At the DFT-HSE06 level, GaN (wurtzite), Mg content 37.5% and Mo content 12.5% of cation sites (stress-free, one quasi-random Ga24Mg18Mo6N48 cell) (remark: the same calculation in r2SCAN+rVV10 missed its lab check) shows an ε∞ perpendicular to c of 5.66 and an ε∞,∥ of 6.02.
At the DFT-HSE06 level, GaN (wurtzite), Ca content 12.5% and Ge content 12.5% of cation sites (stress-free, one quasi-random Ga36Ca6Ge6N48 cell) (remark: the same calculation in r2SCAN+rVV10 missed its lab check) shows an ε∞ perpendicular to c of 5.19 and an ε∞,∥ of 5.28.
At the DFT-r2SCAN level, GaN (wurtzite), Be content 4.17% and Ge content 4.17% of cation sites (stress-free, one quasi-random Ga44Be2Ge2N48 cell) (remark: the same calculation in r2SCAN+rVV10 missed its lab check) shows an ε∞ perpendicular to c of 5.35 and an ε∞,∥ of 5.51.